Simulation summary

Formula & System & Method & Remark & Result \\
\hline
an O vacancy near the interface of amorphous Al2O3 on amorphous In3GaZn2O8 & 3.9 Å into the amorphous In3GaZn2O8 from interface 1, at a site bonded to 1 Ga + 2 In + 1 Zn & HISS & one site in one model; one charge is only metastable; the glass itself may hold the carrier; the defect moves or rebonds away from this site; not converged with the cell's size; a lower structure may be missing; the same calculation in HSE06 missed its lab check & (+2/0) charge transition level above the a-In$_{3}$GaZn$_{2}$O$_{8}$ VBM 3.33 eV \\
O vacancy with added N near the amorphous HfO$_{2}$/amorphous In$_{3}$GaZn$_{2}$O$_{8}$ interface & at a depth of 0.5 Å in amorphous In$_{3}$GaZn$_{2}$O$_{8}$ from interface 1 & r²SCAN & one site in one model; a metastable level in HSE06; the glass itself may hold the carrier; includes a wider rearrangement of the stack; the same calculation in HSE06 missed its lab check & (+3/+2) charge transition level above the a-In$_{3}$GaZn$_{2}$O$_{8}$ VBM 0.89 eV; (+2/+1) charge transition level above the a-In$_{3}$GaZn$_{2}$O$_{8}$ VBM 0.67 eV \\